formula & symmetry & system & theory & result \\
\hline
Y$_{5}$PTe$_{5}$ & C2/m & (20$\bar{1}$) facet, top layer Y$_{3}$PTe$_{2}$, then Y and, on the other side, top layer Y, then 3 Te & r²SCAN+rVV10 & γ$_{avg}$ 0.65 J/m2; half the trace of the mean surface stress tensor (tensile positive) 1.0 N/m \\
InCo$_{2}$Tb & #51 & (100) surface plane, top layer TbCoIn, then Co and, on the other side, top layer Co, then TbCoIn & r²SCAN & γ$_{avg}$ 1.48 J/m2; half the trace of the mean surface stress tensor (tensile positive) 2.1 N/m \\
alpha-SrCr$_{2}$O$_{4}$ & - & (011) facet, top layer half a layer of O, then Sr & r²SCAN+U & γ$_{avg}$ 1.43 J/m2; energy of filled surface states above the top of the valence band 0.94 eV; unoccupied surface-state position below the conduction band edge 0.84 eV; half the trace of the mean surface stress tensor (tensile positive) 1.2 N/m \\
L21 Fe$_{2}$TiSi & - & (100) facet, top layer 2 Fe, then TiSi and, on the other side, top layer TiSi, then 2 Fe & r²SCAN & γ$_{avg}$ 3.59 J/m2; half the trace of the mean surface stress tensor (tensile positive) 4.7 N/m \\
Y$_{3}$In$_{5}$ & Cmcm & (001) facet, top layer In, then 2 Y and, on the other side, top layer YIn$_{3}$, then In & r²SCAN & γ$_{avg}$ 1.03 J/m2; half the trace of the mean surface stress tensor (tensile positive) 1.2 N/m \\
TbCr$_{4}$Al$_{8}$ & I4/mmm & (101) facet, top layer TbCr$_{2}$Al$_{2}$, then Al and, on the other side, top layer Al, then Al and Cr$_{2}$Al$_{2}$ & r²SCAN & γ$_{avg}$ 1.64 J/m2; half the trace of the mean surface stress tensor (tensile positive) 0.3 N/m \\
Ca$_{2}$AgSi$_{3}$ & Fmmm & (001) facet, top layer 2 Ca, then AgSi and, on the other side, top layer AgSi, then 2 Si & r²SCAN & γ$_{avg}$ 1.26 J/m2; half the trace of the mean surface stress tensor (tensile positive) 0.6 N/m \\
Zr$_{6}$CN & P$\bar{3}$1c & (0001) facet, top layer N, then 3 Zr and, on the other side, top layer 3 Zr, then C & r²SCAN & γ$_{avg}$ 2.03 J/m2; half the trace of the mean surface stress tensor (tensile positive) 1.1 N/m \\
BeAl2SiN4 & I-42m & (101) surface, ending in half a plane of Be over N & r²SCAN & γ$_{avg}$ 3.05 J/m2; energy of filled surface states above the top of the valence band 1.26 eV; unoccupied surface-state position below the conduction band edge 0.28 eV; half the trace of the mean surface stress tensor (tensile positive) -1.2 N/m \\
BaPtSn3 & I4mm & (112) surface, ending in Pt over BaSn2 and, on the other side, ending in Sn over BaSn2 & r²SCAN & γ$_{avg}$ 0.65 J/m2; half the trace of the mean surface stress tensor (tensile positive) 0.4 N/m \\
orthorhombic Cu$_{2}$GeSe$_{3}$ & Imm2 & (011) facet, top layer half a layer of Cu, then Se and, on the other side, top layer half a layer of Cu, then Se and Cu & r²SCAN & γ$_{avg}$ 0.40 J/m2; half the trace of the mean surface stress tensor (tensile positive) -0.1 N/m \\
Ti$_{5}$Te & Cmmm & (010) facet, top layer TiTe, then 2 Ti and, on the other side, top layer 2 Ti, then 2 Ti & r²SCAN & γ$_{avg}$ 1.02 J/m2; half the trace of the mean surface stress tensor (tensile positive) 0.0 N/m \\
Ge2TeS & P21/m & (001) surface, ending in Te over Ge and, on the other side, ending in S over Ge & r²SCAN & γ$_{avg}$ 0.15 J/m2; half the trace of the mean surface stress tensor (tensile positive) 0.3 N/m \\
TiMnSi$_{2}$ & Pbam & (010) facet, top layer 2 Mn, then 2 Ti and, on the other side, top layer 2 Ti, then 2 Si & r²SCAN & γ$_{avg}$ 2.06 J/m2; half the trace of the mean surface stress tensor (tensile positive) 1.2 N/m \\
Fe3Co4Ga & P4/mmm & (101) surface, ending in half a plane of Co over FeGa, 2 Co and 2 Fe and, on the other side, ending in half a plane of Co over 2 Fe, 2 Co and FeGa & r²SCAN & γ$_{avg}$ 2.78 J/m2; half the trace of the mean surface stress tensor (tensile positive) 1.9 N/m \\
Gd$_{3}$Y$_{13}$O$_{24}$ & C2 & (110) facet, top layer YO$_{3}$, then 2 Y and, on the other side, top layer O, then GdO & r²SCAN & γ$_{avg}$ 1.32 J/m2; energy of filled surface states above the top of the valence band 0.27 eV; unoccupied surface-state position below the conduction band edge 0.68 eV; half the trace of the mean surface stress tensor (tensile positive) 0.3 N/m \\